{"compound": "La3Cu3Bi4", "space_group": "I-43d", "method": "r²SCAN+rVV10", "theoretical density [g/cm3]": 9.52, "decomposition energy ΔEd (compound minus competing phases) [meV atom⁻¹]": 5, "E_coh [eV atom⁻¹]": 4.31}